Computed values

At the DFT-PBEsol level, PbSnSi₄Ge₆ (C2) shows an E_f of 0.10 eV atom⁻¹. At the PET-OMat-S (machine-learned potential) level, YLaNa₂Te₃S (Pm) shows an E_f of -1.46 eV atom⁻¹. At the DFT-PBEsol level, Al₅Ni₂La (Immm) shows an E_f of -0.61 eV atom⁻¹. At the DFT (LDA) level, GaZn₂Au (P4/mmm) (remark: doubtful: it includes the strain energy of another functional's geometry) shows an E_f of -0.11 eV atom⁻¹. According to r2SCAN+rVV10, SnPb2O4 (P1) has an E_f of -1.41 eV atom⁻¹. At the hybrid DFT (HSE06) level, ordered Ba₀.₈Sr₀.₂Au (P4/mmm) (remark: doubtful: it includes the strain energy of another functional's geometry) shows an E_f of -0.66 eV atom⁻¹. At the DFT-PBEsol level, Co8Sn (I4/mmm) shows an E_f of 0.03 eV atom⁻¹. At the AM05 level, ordered Sr₂Al₂.₅Ga₀.₅ (Amm2) (remark: doubtful: it includes the strain energy of another functional's geometry) shows an E_f of -0.17 eV atom⁻¹. At the DFT (r2SCAN) level, La₂RbCsO₄ (P6̄m2) shows an E_f of -2.82 eV atom⁻¹. At the DFT-PBEsol level, Cu₄PtTi (F4̄3m) shows an E_f of -0.29 eV atom⁻¹. According to r2SCAN+rVV10, Ru₃GeSi₂ (P4/mmm) (remark: doubtful: it includes the strain energy of another functional's geometry) has an E_f of -0.50 eV atom⁻¹. At the DFT-PBEsol level, Cu₄NaSe₃S (P3m1) shows an E_f of -0.30 eV atom⁻¹. At the SG4 level, Sc3Pt2In (P4/mmm) (remark: doubtful: it includes the strain energy of another functional's geometry) shows an E_f of -0.94 eV atom⁻¹. At the SG4 level, GaAu (Pnma) (remark: doubtful: it includes the strain energy of another functional's geometry) shows an E_f of -0.25 eV atom⁻¹. At the DFT (r2SCAN) level, Al₄PtCo₃ (Im3̄m) shows an E_f of -0.67 eV atom⁻¹. According to r2SCAN+SOC, AlIn₂As₂Sb (I4̄m2) (remark: doubtful: it includes the strain energy of another functional's geometry) has an E_f of -0.37 eV atom⁻¹. At the hybrid DFT (HSE06) level, Sr₄RbCs₃Sb₄ (I4mm) shows an E_f of -0.90 eV atom⁻¹. At the DFT-PBEsol level, ordered Sn₀.₁₂₅Si₀.₈₇₅C (Pmm2) shows an E_f of -0.09 eV atom⁻¹. At the vdW-DF2 level, ordered LaP₀.₂Sb₀.₈ (I4/mmm) (remark: doubtful: it includes the strain energy of another functional's geometry) shows an E_f of -1.32 eV atom⁻¹. According to DFT (r2SCAN), Bi₂Ti₆P (P6̄2m) has an E_f of -0.57 eV atom⁻¹. At the hybrid DFT (HSE06) level, Pd₂LaMg₂ (I4/mmm) (remark: doubtful: it includes the strain energy of another functional's geometry) shows an E_f of -0.77 eV atom⁻¹. At the DFT (r2SCAN) level, Pd₂PtTe₃Se₃ (P3m1) shows an E_f of -0.36 eV atom⁻¹. Measurements on RbHS (R-3m) find a formation enthalpy of -62.4 kcal/mol (298 K). According to MS1, rubidium hydrosulfide (Cmcm) (remark: doubtful: it includes the strain energy of another functional's geometry) has an E_f of -0.88 eV atom⁻¹. According to DFT (LDA), Pt2ZnSi2 (C2/m) (remark: doubtful: it includes the strain energy of another functional's geometry) has an E_f of -0.52 eV atom⁻¹. According to LAK, Al₄P₃N (Pm3̄m) has an E_f of -0.14 eV atom⁻¹. At the DFT-PBEsol level, La3Bi2Te (P-3m1) shows an E_f of -1.26 eV atom⁻¹. According to DFT (LDA), Au₂InSb (P6̄m2) (remark: doubtful: it includes the strain energy of another functional's geometry) has an E_f of -0.18 eV atom⁻¹. According to DFT (r2SCAN), CuAg₄Mg₅ (P4/mmm) has an E_f of -0.18 eV atom⁻¹. According to DFT (r2SCAN), TiZr₅BSb₂ (Amm2) has an E_f of -0.69 eV atom⁻¹. At the r2SCAN+SOC level, Rh₃W (P6₃/mmc) (remark: doubtful: it includes the strain energy of another functional's geometry) shows an E_f of -0.27 eV atom⁻¹. At the hybrid DFT (HSE06) level, Al₃Cu₃Pt₄ (P3m1) (remark: doubtful: it includes the strain energy of another functional's geometry) shows an E_f of -0.63 eV atom⁻¹. At the DFT (r2SCAN) level, Mg₄Co (Pm3̄m) shows an E_f of 0.41 eV atom⁻¹.